crystal & functional & breaking Al-N bond distance at the TS [Å] & abs(ν$_{imag}$) at the TS, rigid slab [cm^-1] & Bader charge on the adsorbate in the transition state (net) [e] & zero-point energy correction to the forward activation energy [eV] \\
\hline
reaction Al(N(CH3)2)* → Al* + N(CH3)2* on Al/Cu-terminated θ-CuAl2(101) & rev-vdW-DF2 & 2.95 & 50 & -0.40 & -0.04 \\
reaction Al(N(CH3)2)2Br* → Al(N(CH3)2)Br* + N(CH3)2* on Al-terminated D023-ZrAl3(110) & rev-vdW-DF2 & 2.87 & 152 & -1.40 & -0.04 \\
Al–N(CH$_3$)$_3$ bond cleavage in Al(N(CH$_3$)$_3$)* to give Al* + N(CH$_3$)$_3$* on the Al-terminated (10$\bar{1}$1) surface of Ni$_2$Al$_3$ & rev-vdW-DF2 & 3.43 & 47 & -0.05 & -0.07 \\